Within DFT (PBE), SrZrO3 [R3m] is found to have an energy relative to the Amm2 structure of 0.19 meV/atom.
ordered SrZr₀.₅Hf₀.₅O₃ [I4/m, #87] was studied in DFT (PBEsol), where its energy relative to the Amm2 structure equals -37.20 meV/atom.
Within r2SCAN meta-GGA, F3 Fe2 O1 [Pmn2₁, #31] (remark: not the ground state; doubtful: it includes the strain energy of another functional's geometry) is found to have an energy relative to the Amm2 structure of -5.37 meV/atom.
ordered PbS₀.₅Se₀.₅ [P4/mmm, #123] was studied in DFT (PBE) (remark: doubtful: it includes the strain energy of another functional's geometry), where its energy relative to the Amm2 structure equals -42.19 meV/atom.